crystal; space group; case; functional; result
V3Mo2; R-3m; ε_[0001] = -0.75%, uniaxial; TM; "mean density of states in a window of roughly ±0.2 eV centred on E_F 0.973 states/eV per atom; E(ε) − E(0) 0.511 meV atom⁻¹; uniaxial stress σ (positive in tension) -1.010 GPa"
Pd3Zn; Pm-3m; +0.75% biaxial strain in the (001) plane; DFT (LDA); "mean density of states in a window of roughly ±0.2 eV centred on E_F 0.990 states/eV per atom; average electron speed at the Fermi level 3.711 10⁵ m/s; E(ε) − E(0) 0.604 meV atom⁻¹; average in-plane normal stress (+ tensile, − compressive) 0.790 GPa"